tetragonal In2S3, substitutional Zn on the In site (Zn_In), 8e site at (0, 0.25, 0.2), most favorable growth conditions for the defect by r²SCAN with HSE06 band edges -> ΔEf(q = +2) with the Fermi energy at the VBM 0.49 eV, ΔEf(q = 0) with the Fermi energy at the VBM 1.07 eV, ΔEf(q = -1) with the Fermi energy at the VBM 1.62 eV
AgGaGeS4 (I-4), Pr on Ag's site, in the growth that favours it most by r²SCAN with HSE06 band edges -> ΔEf(q = +2) with the Fermi energy at the VBM -0.75 eV, ΔEf(q = +1) with the Fermi energy at the VBM 1.05 eV, ΔEf(q = 0) with the Fermi energy at the VBM 2.30 eV, ΔEf(q = -1) with the Fermi energy at the VBM 4.96 eV, ΔEf(q = -2) with the Fermi energy at the VBM 7.33 eV, ΔEf(q = -3) with the Fermi energy at the VBM 10.75 eV
rutile SnO2, substitutional Be on the Sn site (Be_Sn), in the growth regime where the defect forms most readily by r²SCAN with HSE06 band edges -> ΔEf(q = +2) with the Fermi energy at the VBM 3.31 eV, ΔEf(q = +1) with the Fermi energy at the VBM 4.11 eV, ΔEf(q = -1) with the Fermi energy at the VBM 6.74 eV, ΔEf(q = -2) with the Fermi energy at the VBM 8.53 eV
ordered Ga0.5Al0.5N (P3m1, No. 156), Ga-site vacancy (V_Ga), in the growth regime where the defect forms most readily by r²SCAN with HSE06 band edges -> ΔEf(q = +3) with the Fermi energy at the VBM 4.80 eV, ΔEf(q = +2) with the Fermi energy at the VBM 5.82 eV, ΔEf(q = 0) with the Fermi energy at the VBM 7.08 eV, ΔEf(q = -1) with the Fermi energy at the VBM 8.87 eV, ΔEf(q = -2) with the Fermi energy at the VBM 11.16 eV, ΔEf(q = -3) with the Fermi energy at the VBM 14.15 eV
RbLaW2O8 (C2/m, No. 12), O-site vacancy (V_O), 4i site at (0.49, 0, 0.65), under the growth conditions most favorable for the defect by r²SCAN with HSE06 band edges -> ΔEf(q = +2) with the Fermi energy at the VBM -4.64 eV, ΔEf(q = +1) with the Fermi energy at the VBM -1.61 eV, ΔEf(q = 0) with the Fermi energy at the VBM 1.72 eV, ΔEf(q = -1) with the Fermi energy at the VBM 6.26 eV, ΔEf(q = -2) with the Fermi energy at the VBM 10.93 eV
Ba3SnTeS4 (Cmcm, No. 63), Sn-site vacancy (V_Sn), in the growth regime where the defect forms most readily by r²SCAN+rVV10 with HSE06 band edges (remark: further charges may be stable) -> ΔEf(q = +2) with the Fermi energy at the VBM 0.35 eV, ΔEf(q = +1) with the Fermi energy at the VBM 1.36 eV, ΔEf(q = 0) with the Fermi energy at the VBM 1.92 eV, ΔEf(q = -2) with the Fermi energy at the VBM 4.80 eV, ΔEf(q = -4) with the Fermi energy at the VBM 8.19 eV
BaAg2SnSeS3 (P1, triclinic), Dy atom occupying an Ag lattice site, lattice site 1a (0.39 0.36 1.0), growth environment most favourable for its incorporation by r²SCAN+rVV10 with HSE06 band edges -> ΔEf(q = +2) with the Fermi energy at the VBM 1.69 eV, ΔEf(q = 0) with the Fermi energy at the VBM 2.56 eV
Na3SmBr6 (R-3, No. 148), Br-site vacancy (V_Br), in the growth regime where the defect forms most readily by r²SCAN+rVV10 with HSE06 band edges -> ΔEf(q = +1) with the Fermi energy at the VBM -2.78 eV, ΔEf(q = 0) with the Fermi energy at the VBM 1.55 eV, ΔEf(q = -1) with the Fermi energy at the VBM 6.67 eV
Sc6MoO12 (R-3, No. 148), Sc-site vacancy (V_Sc), in the growth regime where the defect forms most readily by r²SCAN with HSE06 band edges -> ΔEf(q = +3) with the Fermi energy at the VBM 1.35 eV, ΔEf(q = +2) with the Fermi energy at the VBM 2.13 eV, ΔEf(q = +1) with the Fermi energy at the VBM 3.50 eV, ΔEf(q = 0) with the Fermi energy at the VBM 4.99 eV, ΔEf(q = -3) with the Fermi energy at the VBM 9.77 eV
ordered ZnSn0.5Si0.5P2 (I-4, No. 82), substitutional vanadium on the Sn site, in the growth regime where the defect forms most readily by r²SCAN with HSE06 band edges -> ΔEf(q = +1) with the Fermi energy at the VBM 1.40 eV, ΔEf(q = 0) with the Fermi energy at the VBM 1.48 eV, ΔEf(q = -1) with the Fermi energy at the VBM 2.22 eV, ΔEf(q = -2) with the Fermi energy at the VBM 4.45 eV
Be2C (Fm-3m), interstitial Be, in the growth that favours it most by r²SCAN with HSE06 band edges (remark: further charges may be stable) -> ΔEf(q = +2) with the Fermi energy at the VBM 2.57 eV, ΔEf(q = +1) with the Fermi energy at the VBM 4.41 eV, ΔEf(q = 0) with the Fermi energy at the VBM 6.30 eV
K2ZrGe2O7 (C2/c, No. 15), substitutional Al on the Zr site (Al_Zr), in the growth regime where the defect forms most readily by r²SCAN with HSE06 band edges -> ΔEf(q = +1) with the Fermi energy at the VBM 1.63 eV, ΔEf(q = 0) with the Fermi energy at the VBM 1.84 eV, ΔEf(q = -1) with the Fermi energy at the VBM 3.94 eV
Ca2PtSnO6 (P21/c, No. 14), interstitial H (H_i), in the growth regime where the defect forms most readily by r²SCAN with HSE06 band edges -> ΔEf(q = +1) with the Fermi energy at the VBM -0.31 eV, ΔEf(q = 0) with the Fermi energy at the VBM 1.71 eV, ΔEf(q = -1) with the Fermi energy at the VBM 4.32 eV
BaZnO2 (P3121), interstitial O, in the growth that favours it most by r²SCAN with HSE06 band edges -> ΔEf(q = +2) with the Fermi energy at the VBM 1.91 eV, ΔEf(q = +1) with the Fermi energy at the VBM 1.67 eV, ΔEf(q = 0) with the Fermi energy at the VBM 1.61 eV, ΔEf(q = -1) with the Fermi energy at the VBM 3.09 eV, ΔEf(q = -2) with the Fermi energy at the VBM 4.92 eV
MoO3 (Pna21, No. 33), O-site vacancy (V_O), 4a (0.2, 0.29, 0.46), allowed μi giving the lowest defect ΔHf by r²SCAN with HSE06 band edges (remark: further charges may be stable) -> ΔEf(q = +2) with the Fermi energy at the VBM -3.92 eV
monoclinic Sr2SiO4, substitutional Cl on the O site (Cl_O), 4e site at (0.29, 0.0, 0.57), most favorable growth conditions for the defect by r²SCAN with HSE06 band edges -> ΔEf(q = +1) with the Fermi energy at the VBM -1.26 eV, ΔEf(q = -1) with the Fermi energy at the VBM 9.37 eV